Calculated properties

Task: estimate the r2SCAN result for a B_i center in MgIn2GeN4 (space group I-42m, #121) (remark: may include the filling of a band, with the framework broken).
Answer: binding energy for single-B insertion -2.70 eV

Q: What does r2SCAN+U give for a B_i center in Ba6La2Fe4O15 (space group Cc, #9)?
A: The binding energy for single-B insertion is 0.72 eV, the lattice volume expansion due to a single boron interstitial is 25.8 Å3 and the net spin moment change of the simulation cell after inserting one boron atom is 1 Bohr magnetons.

Q: What does r2SCAN give for a B_i center in ZnZr6N4 (space group Cmcm, #63)?
A: The binding energy for single-B insertion is -1.45 eV, the lattice volume expansion due to a single boron interstitial is 8.9 Å3 and the net spin moment change of the simulation cell after inserting one boron atom is 0.00 Bohr magnetons.

Q: What does r2SCAN give for a B_i center in Mo3Zn3N (space group Fd-3m, #227)?
A: The binding energy for single-B insertion is -0.74 eV, the lattice volume expansion due to a single boron interstitial is 7.4 Å3 and the net spin moment change of the simulation cell after inserting one boron atom is 0.00 Bohr magnetons.

Task: estimate the r2SCAN result for interstitial B in TaPd5Au2 (space group I4/mmm).
Answer: binding energy for single-B insertion -0.40 eV, lattice volume expansion due to a single boron interstitial 11.0 Å3 and net spin moment change of the simulation cell after inserting one boron atom 0.00 Bohr magnetons

Q: What does r2SCAN give for interstitial B in Hf2V2C3 (space group C2/m)?
A: The binding energy for single-B insertion is -0.37 eV, the lattice volume expansion due to a single boron interstitial is 4.5 Å3 and the net spin moment change of the simulation cell after inserting one boron atom is 0.00 Bohr magnetons.

Task: estimate the r2SCAN result for a B_i center in Hf4AuC2N (space group R-3m, #166).
Answer: binding energy for single-B insertion 0.11 eV, lattice volume expansion due to a single boron interstitial 3.0 Å3 and net spin moment change of the simulation cell after inserting one boron atom 0.00 Bohr magnetons

Q: What does r2SCAN give for a B_i center in Sc4HfN4 (space group R-3m, #166)?
A: The binding energy for single-B insertion is 0.87 eV, the lattice volume expansion due to a single boron interstitial is 5.5 Å3 and the net spin moment change of the simulation cell after inserting one boron atom is 0.00 Bohr magnetons.

Q: What does r2SCAN give for a B_i center in Ti3MoC3 (space group Cmcm, #63)?
A: The binding energy for single-B insertion is 0.67 eV, the lattice volume expansion due to a single boron interstitial is 5.8 Å3 and the net spin moment change of the simulation cell after inserting one boron atom is 0.00 Bohr magnetons.

Task: estimate the SCAN result for a B_i center in Hf7SiO16 (space group P1, #1) (remark: may include the filling of a band).
Answer: binding energy for single-B insertion -1.96 eV

Q: What does r2SCAN give for interstitial B in ErNi4In (space group F-43m) (remark: 4f moments left out)?
A: The binding energy for single-B insertion is -0.96 eV, the lattice volume expansion due to a single boron interstitial is 15.4 Å3 and the net spin moment change of the simulation cell after inserting one boron atom is 0.00 Bohr magnetons.

Task: estimate the r2SCAN result for a B_i center in Ti6N (space group P-31m, #162).
Answer: binding energy for single-B insertion 0.50 eV, lattice volume expansion due to a single boron interstitial 8.9 Å3 and net spin moment change of the simulation cell after inserting one boron atom 0.00 Bohr magnetons